Calculated properties

Calculations on Sr16PoTe15O64 (P2) with r²SCAN yield a theoretical density of 5.09 g/cm^3, an energy above the lowest-energy combination of other phases of 7 meV per atom and a cohesive energy of 4.51 eV/atom.

Calculations on ZrTa4S (P4/nmm) with r²SCAN yield a theoretical density of 12.79 g/cm^3, an energy above the lowest-energy combination of other phases of 90 meV per atom, a cohesive energy of 7.28 eV/atom and an electronic density of states at the Fermi level N(EF) of 0.81 per eV per atom.